DFT results

3R-tungsten disulfide (space group No. 160), ε_[0001] = -1%, uniaxial by GFN1-xTB (tight binding) (remark: doubtful) => electron effective mass 0.59 m₀
MgZrO3 (space group Cm), -2.4% biaxial strain in the (001) plane by GGA-PBE (remark: doubtful) => orientationally averaged effective hole mass (harmonic average) 2.045 m₀